Computed values

We ran CCSD(T)//ωB97X-D3(BJ) on the gas-phase dissociative ionization e⁻ + Mo(O)H → MoH + O⁺ + 2 e⁻ (remark: not checked against measurements; some of this molecule's thresholds have a large triples correction) and found that its thermochemical threshold energy at 0 K is 19.48 eV.
When a free-standing (001) film of 6 cation layers cut from polar orthorhombic (Pca21) HfO2 (polar axis c, at -3% biaxial strain, with 1 × (OH⁻ added on the positive face and H⁺ added on the negative face) per 25 Å² cell) is calculated with r2SCAN+rVV10 (remark: not checked against measurements; sensitive to the arrangement of H), the vacuum level at the polarization's positive face minus that at its negative face is -0.60 eV.
We ran LDA on (Al, H) co-doped rutile TiO2 (2 Ti-site Al and 2 interstitial H in 8 f.u.) (lowest-energy config. found, stress σ = 0, s.g. P1) (remark: not checked against measurements) and found that its computed band gap is 2.45 eV.
We ran RPBE//rev-vdW-DF2 on the bond scission of adsorbed Ni(CH2CHCH2)(CH2CCH2) that gives Ni(CH2CHCH2)* and CH2CCH2* on the Si-terminated (111) surface of NiSi2 (remark: this method puts whole depositions too far uphill) and found that its reaction energy (each species adsorbed separately) is -0.60 eV.
We ran ωB97X-D3(BJ) on gaseous BEtCl⁻ (singlet, anion of: chloro(ethyl)boron) and found that its B-C distance (center to ligand) is 1.605 Å, its B-Cl distance is 1.909 Å and its C-B-Cl angle is 104 degrees.
When the reaction Ti(CH3CH(CH3)O)* → Ti* + CH3CH(CH3)O* on Al-terminated γ-TiAl(110) is calculated with r2SCAN+rVV10//rev-vdW-DF2 (remark: this method puts whole depositions too far uphill; the energy of spin polarization is rev-vdW-DF2's; the slab's lower magnetic state isn't used), the reaction energy (each species adsorbed separately) is 0.74 eV.
When the reaction C11H19O2* + H* → Hthd at a full inhibitor layer of 2,2,6,6-tetramethyl-3,5-heptanedione (enol) (bound by Hthd + OH* → C11H19O2* + H2O; 1.8 per nm²) on amorphous Al2O3 with 7.2 OH per nm² (1.11 nm² cell) is calculated with transition-state theory on optB88-vdW//r2SCAN+rVV10 (remark: r2SCAN+rVV10 missed its lab check on layers' densities and losses; crowded by its periodic images; one patch of a glass that a learned potential made; the slab has a lower form), the Arrhenius activation energy of the forward reaction (250 °C) is 1.36 eV, the log10 of the rate constant of the forward reaction in s⁻¹ (250 °C) is -0.1 and the log10 of the reverse rate constant in s⁻¹ (250 °C) is 12.3.
We ran r²SCAN on an O atom (bonded to 2 Ga and 1 Zn; 3.47 Å from the defect) at interstitial H (charge -1; as H on metal; nearest metals Zn at 1.7 Å, Ga at 1.7 Å, Ga at 3.1 Å, In at 3.4 Å and In at 3.4 Å) in amorphous InGaZnO4 (remark: such values missed their lab check; a learned potential made the glass; usually not the lowest form at this charge; includes a lasting rearrangement of the glass) and found that its quadrupole coupling C_Q of ¹⁷O is 4.76 MHz and its field-gradient asymmetry η is 0.59.
When interstitial Cd in diamond cubic Si (Fd-3m) (charge +1, spin 1/2, about Td symmetry, nucleus: Si with 4 Si at 2.35 to 2.36 Å, 4.55 Å from the atom with the most spin, mean of 12 alike) is calculated with HSE (remark: this charge is never the stable one; probably depends on the cell's size), the net spin on the atom (in its Voronoi cell) is 0.010 electrons and the net p spin on the atom (in its PAW sphere) is 0.002 electrons.
When ZrO2 with molybdenum on 12.5% of its cation sites and charge-compensating vacancies on 6.25% of its cation sites, in the polar orthorhombic Pca2_1 phase (at zero stress, single quasirandom Zr26Mo4O64 supercell without domain walls, tensor axes: 1 long axis, 3 along P (P = 0 in fluorite)) is calculated with GGA-PBEsol (remark: not checked against measurements), the piezoelectric constant e31 is -2.60 C/m², the piezoelectric constant e32 is -2.40 C/m², the piezoelectric constant e15 is -0.39 C/m² and the piezoelectric constant e24 is 0.70 C/m².
When the perovskite phase of CaTiO3 ((001) film clamped to the lattice of SrMoO3, space group Pmn21, pseudocubic axes a ≤ b, single domain at 0 K and fixed strain) is calculated with r2SCAN+rVV10 with PBEsol's Born charges and ε∞ (remark: this method missed its lab check; the cell is polar, so this may be a frozen ferroelectric's response; r2SCAN+rVV10 overestimates undoped CaTiO3's permittivity), the permittivity between fields of ±1 MV/cm (normal to the film) is 44.4, the polarization induced by 1 MV/cm (normal to the film) is 3.84 μC/cm² and the energy density stored at 1 MV/cm (normal to the film) is 1.91 J/cm³.
When an isolated 1.84 nm thick (110) slab of Al2Cu (I4/mcm, #140) (ordered nitrogen adsorption at 4.9 atoms/nm² on the upper face of a slab of 17 atomic planes, each side ending in Al initially 1.35 Å from the Al plane beneath, conduction along [1-1-1] at 300 K) is calculated with PBEsol on rescaled r2SCAN geometries (remark: not checked against measurements), the ballistic conductance per width is 12.7 G₀/nm, the ballistic conductance per cross-sectional area is 0.533 ×10¹⁵ S/m², the ratio to the bulk's ballistic conductance per area is 0.543, the ratio to the bulk's conductivity (at the same constant relaxation time) is 0.339 and the ratio to the clean film's ballistic conductance (along the same crystal direction) is 0.661.
When the complexation equilibrium [Ni(C2O4)(H2O)4](aq) + C2O4²⁻(aq) ⇌ [Ni(C2O4)2(H2O)2]²⁻(aq) + 2 H2O (ligand, in any protonation state: oxalate) is calculated with LC-ωPBE-D3(BJ)/SMD//B3LYP-D4 with no outer waters (remark: the same calculation in ωB97M-V/SMD missed its lab check; the method's mean absolute error on like measurements is 8.8 log units), the log10 of the binding constant at 25 °C is 10.8.
When a Mo atom (in Cl2MoO; bonded to O and 2 Cl, and to 2 O of the surface) of the adsorbed product of the step O-H* + O-MoOCl3* → (O)2MoOCl2* + HCl (earlier: MoOCl4 binds at O-H and loses Cl as HCl) on amorphous SiO2 bearing 4.1 OH groups per square nanometer (0.69 nm⁻² coverage) is calculated with r2SCAN on r2SCAN+rVV10 geometries (remark: one small patch, and a learned potential made the glass; the surface is metastable, as it has a lower form; the product may have lower forms; less sure, as electrons probably drifted into a level that the hole pulls down), the Bader charge of Mo (with the core hole, counting its charge) is 2.29 e and the adsorbate's gain of Bader electrons with the core hole (which overstates the charge transfer) is 0.60.
We ran r²SCAN on substitutional gallium on an tantalum site in a-Ta36Si14N50 (site-averaged) (remark: not checked against measurements; a learned potential made the glass; only 1 site gave a value) and found that its substitution energy (against bulk Ga and bulk Ta) is 1.28 eV.
We ran harmonic transition-state theory on r2SCAN+rVV10//rev-vdW-DF2 on the reaction Ru(CH2CHCHCH2)(PhEt)* + O* → Ru(PhEt)* + CH2CHCHCH2O* on Ru(0001) (PhEt: ethylbenzene) (remark: the same calculation in rev-vdW-DF2 missed its lab check on barriers; only an estimate, as no saddle converged) and found that its log10 of the forward rate constant in s⁻¹ (200 °C, per site at unit coverages) is -8.1, its log10 of the forward rate constant in s⁻¹ (300 °C, per site at unit coverages) is -4.4, its log10 of the forward rate constant in s⁻¹ (400 °C, per site at unit coverages) is -1.7 and its log10 of the backward rate constant in s⁻¹ (300 °C, per site at unit coverages) is -1.7.
When a free pair of neutral lithium and argon atoms (lowest-lying state found, measured from the free-atom dissociation limit) is calculated with scalar-relativistic ωB97M-V (remark: not checked against measurements), the interaction energy (3.25 Å apart) is 0.074 eV.
We ran r2SCAN+rVV10 on the removal of one surface atom as Cu(g) on initially bare Cu(100), after adsorbing 3.9 Cl per nm² (1.01 nm² cell) (remark: not checked against measurements; an upper bound) and found that its removal energy (at the easiest site found, with any ligands taken from the surface) is 4.52 eV.
We ran ωB97M-V//ωB97X-D3(BJ) on the gas-phase DEA channel Ga(SH) + e⁻ → Ga⁻ + SH (remark: not checked against measurements; an atom's spin-orbit lowering may be too small) and found that its thermochemical threshold energy at 0 K is 3.36 eV.
When HF-mediated Si–N bond cleavage in the Si(NH2)F2-NHSiH3 cluster model of SiN_x in water (microsolvated by 3 extra waters, 1 mol/L etchant, associative route) is calculated with ωB97M-V/SMD//B3LYP-D4 (remark: this method missed its lab check), the Gibbs energy of the reactant complex relative to the separated reactants (25 °C) is 25.5 kJ/mol, the Gibbs energy of the first transition state relative to the separated reactants (Si-F forms and 4 H transfers, 25 °C) is 38.6 kJ/mol, the Gibbs energy of the first intermediate relative to the separated reactants (adduct, 25 °C) is -47.2 kJ/mol, the Gibbs energy of the second transition state relative to the separated reactants (Si-O forms, 25 °C) is -20.0 kJ/mol, the Gibbs energy of the second intermediate relative to the separated reactants (adduct, 25 °C) is -33.0 kJ/mol and the Gibbs energy of the third transition state relative to the separated reactants (3 H transfers, 25 °C) is -12.1 kJ/mol.
When the reaction MoOCl4 → MoCl4* + O* at a full inhibitor layer of butanethiol (bound by BuSH → C4H9S* + ½ H2; 5.9 per nm²) on clean (110) surface of molybdenum (in-plane cell area 1.54 nm², pressure of the gas 10 Pa) is calculated with transition-state theory on r2SCAN+rVV10 (remark: not checked against measurements; each molecule is taken to wait as the bound ion; from a constrained structure, not a true saddle; the inhibitors move aside, over an unknown barrier; the top may be a constrained point on the way into the layer; with estimated vibrations), the log10 of the reverse rate constant in s⁻¹ (400 °C) is 3.6.
When bcc Cs (r2SCAN lattice parameters and atomic positions) is calculated with HSE06 + Boltzmann transport with a constant mean free path (remark: not checked against measurements), the transverse orbital magnetoresistance Δρ/ρ (averaged over three axes, with field times mean free path at 100 T nm) is 0.011 %, the transverse orbital magnetoresistance Δρ/ρ (averaged over three axes, with field times mean free path at 1000 T nm) is 0.38 %, the longitudinal orbital magnetoresistance Δρ/ρ (averaged over three axes, with field times mean free path at 100 T nm) is 0.008 % and the longitudinal orbital magnetoresistance Δρ/ρ (averaged over three axes, with field times mean free path at 1000 T nm) is 0.29 %.
When the transition state of the gas-phase reaction Hf(CH3O)3Cp + Si(OH)2(OSiH3)2 → Hf(OSi(OH)(OSiH3)2)(CH3O)2Cp + CH3OH (singlet path; second reactant: a molecular model of a geminal silanol; surface modeled: silica) is calculated with ωB97X-D3(BJ), the magnitude of the imaginary frequency is 690 cm-1 and the total Hirshfeld charge on the first reactant's atoms is 0.11 e.
When N on a lattice site (NGe) in diamond-cubic Ge (Fd-3m, #227) (net magnetization 0 μB (q = +1), 1 μB (q = 0)) is calculated with HSE, the mass-weighted displacement ΔQ between the charge states (+1/0) is 0.85 amu^½ Å and the largest displacement of an atom between the charge states (+1/0) is 0.02 Å.